DFT results

Q: What does DFT (PBEsol) give for InGaAlAs3 (P3m1)?
A: The G_H is 34.98 GPa, the isotropic Young's modulus in the Voigt–Reuss–Hill (VRH) scheme is 89.13 GPa, the elastic constant C11 is 117.5 GPa, the elastic constant C12 is 41.59 GPa and the elastic constant C13 is 35.87 GPa.

Q: What does MACE-MPA-0 (machine-learned potential) give for YTaW4 (F-43m)?
A: The G_H is 71.49 GPa, the isotropic Young's modulus in the Voigt–Reuss–Hill (VRH) scheme is 193.7 GPa, the elastic constant C11 is 303.5 GPa, the elastic constant C12 is 181.8 GPa, the elastic constant C44 is 79.63 GPa and the Hill-averaged Poisson ratio is 0.355.

Task: estimate the PET-OMAD-S+D3(BJ) (machine-learned potential) result for In7As6Sb (I-4m2).
Answer: G_H 23.99 GPa, isotropic Young's modulus in the Voigt–Reuss–Hill (VRH) scheme 63.13 GPa, elastic constant C11 94.43 GPa, elastic constant C12 29.79 GPa, elastic constant C13 47.13 GPa and elastic constant C33 76.17 GPa

Q: What does PET-OMAD-S (machine-learned potential) give for In5GaAl4Sb10 (Pm)?
A: The G_H is 23.06 GPa, the isotropic Young's modulus in the Voigt–Reuss–Hill (VRH) scheme is 59.18 GPa, the frequency of the highest optical mode at Γ in the computed cell is 310.4 cm^-1 and the Ga3Al2Sb5–In3Al2Sb5 mixing energy (Cm endmembers as reference) is 2.117 meV/atom.

Task: estimate the DFT (r2SCAN) result for Cd2SiGeAs4 (I-4).
Answer: G_H 32.76 GPa, isotropic Young's modulus in the Voigt–Reuss–Hill (VRH) scheme 84.07 GPa, frequency of the highest optical mode at Γ in the computed cell 375.5 cm^-1, CdSiAs2–CdGeAs2 mixing energy (I-42d endmembers as reference) -0.071 meV/atom, Hill-averaged Poisson ratio 0.283 and polycrystalline longitudinal sound velocity 4.531 km s⁻¹

Q: What does EAM (force field) give for FePdNi (Imm2)?
A: The G_H is 44.88 GPa, the isotropic Young's modulus in the Voigt–Reuss–Hill (VRH) scheme is 122.9 GPa, the Hill-averaged Poisson ratio is 0.369, the polycrystalline longitudinal sound velocity is 4.721 km s⁻¹, the polycrystalline transverse sound velocity is 2.153 km s⁻¹ and the θ_D from elastic constants is 310.2 K.

Q: What does PET-MAD-S 1.6 (machine-learned potential) give for ZrSiC2 (Pmc2_1)?
A: The G_H is 55.29 GPa and the isotropic Young's modulus in the Voigt–Reuss–Hill (VRH) scheme is 149.0 GPa.

Task: estimate the SevenNet-0 (machine-learned potential) result for Ag3In2BiO6 (C2/m).
Answer: G_H 19.85 GPa, isotropic Young's modulus in the Voigt–Reuss–Hill (VRH) scheme 55.60 GPa, frequency of the highest optical mode at Γ in the computed cell 512.0 cm^-1, Hill-averaged Poisson ratio 0.401, polycrystalline longitudinal sound velocity 4.073 km s⁻¹ and polycrystalline transverse sound velocity 1.657 km s⁻¹

Q: What does PET-MAD-S 1.6 (machine-learned potential) give for Ga3Al2As2Sb3 (R3m)?
A: The G_H is 34.54 GPa, the isotropic Young's modulus in the Voigt–Reuss–Hill (VRH) scheme is 86.34 GPa, the elastic constant C11 is 108.8 GPa, the elastic constant C12 is 35.55 GPa, the elastic constant C13 is 27.44 GPa and the elastic constant C33 is 119.5 GPa.

Task: estimate the PET-MAD-S 1.6 (machine-learned potential) result for Mo2Si3C5 (Imm2).
Answer: G_H 80.34 GPa, isotropic Young's modulus in the Voigt–Reuss–Hill (VRH) scheme 212.2 GPa, frequency of the highest optical mode at Γ in the computed cell 771.5 cm^-1, Hill-averaged Poisson ratio 0.320, polycrystalline longitudinal sound velocity 7.859 km s⁻¹ and polycrystalline transverse sound velocity 4.040 km s⁻¹

Task: estimate the PET-OMat-S (machine-learned potential) result for Hf3ZrN4 (Pm-3m).
Answer: G_H 133.8 GPa, isotropic Young's modulus in the Voigt–Reuss–Hill (VRH) scheme 340.9 GPa, frequency of the highest optical mode at Γ in the computed cell 496.7 cm^-1, ZrN–HfN mixing energy (Fm-3m endmembers as reference) 1.206 meV/atom, Hill-averaged Poisson ratio 0.274 and polycrystalline longitudinal sound velocity 5.976 km s⁻¹

Task: estimate the DFT (PBEsol) result for Rb2AgSb (Cmcm).
Answer: G_H 7.76 GPa, isotropic Young's modulus in the Voigt–Reuss–Hill (VRH) scheme 20.24 GPa and Hill-averaged Poisson ratio 0.304